α-AlF3(01-12) with a single AlF3 ad-unit, reaction Al(NMe2)* + F* + HNMe2(g) → Al(NMe2)2* + HF(g) at the added Al atom (originally bonded to 5 F), periodic surface cell, 1.92 nm² in area by rev-vdW-DF2//r2SCAN+rVV10 (remark: not checked against measurements) => energy change on ligand uptake 0.80 eV
chlorinated monoclinic HfO2(-111), with 9.2 Cl per nm², reaction Hf* + CH3CN(g) → Hf(CH3CN)* at a top Hf atom (originally bonded to 4 O and 3 Cl), 1.31 nm² cell by rev-vdW-DF2//r2SCAN+rVV10 (remark: not checked against measurements; includes the strain of a crowded layer; may include a rearrangement of the surface) => energy change on ligand uptake -1.61 eV
fluorinated (-111) facet of m-ZrO2 carrying 18.0 F per square nanometre, reaction Zr(NH3)* + NH3(g) → Zr(NH3)2* at a top Zr atom (originally bonded to already come out onto the surface, 6.4 Å from its site, and has 6 F), restructured surface, 1.33 nm² supercell by RPBE//r2SCAN+rVV10 (remark: not checked against measurements; includes a rearrangement of the surface; the surface has many rebuilt forms, and lower ones may exist; the surface is metastable, as it has a lower form) => energy change on ligand uptake -1.51 eV
CoCl2 (10-14) surface, reaction Co* + NH3(g) → Co(NH3)* at a top Co atom (originally bonded to 5 Cl), periodic surface cell, 1.49 nm² in area by HSE06-D3(BJ)//r2SCAN+rVV10 (remark: not checked against measurements) => energy change on ligand uptake -1.08 eV
bare MgO(100) surface, reaction Mg* + H(Me2amd)(g) → Mg(Me2amd)* + H* (on O) (Me2amd = N,N'-dimethylacetamidinate) at a top Mg atom (originally bonded to 5 O), periodic surface cell, 1.41 nm² in area by ωB97M-V//r2SCAN+rVV10 (remark: not checked against measurements; a state may be metastable) => energy change on ligand uptake -0.87 eV
fluorinated α-Al2O3(0001), with 15.3 F per nm², reaction AlI* + F* + SiI4(g) → AlI2* + SiFI3(g) at a top Al atom (originally bonded to 3 O and 3 F), 1.37 nm² cell by r2SCAN+rVV10 (remark: not checked against measurements) => energy change on ligand uptake 1.42 eV
GaF3(01-12) at its fivefold site, reaction Ga* + F* + HNMe2(g) → Ga(NMe2)* + HF(g) at a top Ga atom (originally bonded to 5 F), periodic surface cell, 2.01 nm² in area by r2SCAN+rVV10 (remark: not checked against measurements; a state may be metastable; a structure isn't fully relaxed; its electronic state is in doubt) => energy change on ligand uptake 1.49 eV
CuI (110) surface, reaction Cu* + I* + HNMe2(g) → Cu(NMe2)* + HI(g) at a top Cu atom (originally bonded to 3 I), periodic surface cell, 1.52 nm² in area by r2SCAN+rVV10 (remark: not checked against measurements; includes a rearrangement of the surface) => energy change on ligand uptake 1.44 eV
HfF4 (100) surface, reaction Hf* + F* + SiH4(g) → HfH* + SiH3F(g) at a top Hf atom (originally bonded to 6 F), periodic surface cell, 1.52 nm² in area by rev-vdW-DF2//r2SCAN+rVV10 (remark: not checked against measurements) => energy change on ligand uptake 1.09 eV
AlOF in the amorphous phase, reaction Al(NMe2)2* + F* + HNMe2(g) → Al(NMe2)3* + HF(g) at a top Al atom (originally bonded to 4 F and 2 O), restructured surface, 1.39 nm² supercell by rev-vdW-DF2//r2SCAN+rVV10 (remark: not checked against measurements; a state may be metastable; one site of one small amorphous model) => energy change on ligand uptake 3.08 eV
NiCl2 (10-14) surface, reaction Ni(OiPr)* + Cl* + iPrOH(g) → Ni(OiPr)2* + HCl(g) at a top Ni atom (originally bonded to 5 Cl), periodic surface cell, 1.44 nm² in area by ωB97M-V//r2SCAN+rVV10 (remark: not checked against measurements) => energy change on ligand uptake 0.63 eV
InF3(01-12), reaction In* + F* + Hhfac(g) → In(hfac)* + HF(g) at a top In atom (originally bonded to 6 F), 1.17 nm² cell by HSE06-D3(BJ)//r2SCAN+rVV10 (remark: not checked against measurements) => energy change on ligand uptake -0.34 eV
δ-ZnCl2(100) surface, reaction Zn(NMe3)* + NMe3(g) → Zn(NMe3)2* at a top Zn atom (originally bonded to 4 Cl), periodic surface cell, 1.82 nm² in area by ωB97M-V//r2SCAN+rVV10 (remark: not checked against measurements; a state may be metastable; includes a rearrangement of the surface) => energy change on ligand uptake -0.44 eV
LaF3(0001), reaction La* + F* + HNMe2(g) → La(NMe2)* + HF(g) at a top La atom (originally bonded to 9 F), 1.33 nm² cell by rev-vdW-DF2//r2SCAN+rVV10 (remark: not checked against measurements) => energy change on ligand uptake 1.74 eV
YF3(010), reaction Y* + NH3(g) → Y(NH3)* at a top Y atom (originally bonded to 8 F), 1.66 nm² cell by RPBE//r2SCAN+rVV10 (remark: not checked against measurements) => energy change on ligand uptake -0.56 eV
(110)-oriented rutile SnO2 with a bare surface, reaction Sn* + HCOOH(g) → Sn(HCOO)* + H* (on O) at a top Sn atom (originally bonded to 5 O), periodic surface cell, 1.29 nm² in area by r2SCAN+rVV10 (remark: not checked against measurements; sensitive to the slab's thickness) => energy change on ligand uptake -3.09 eV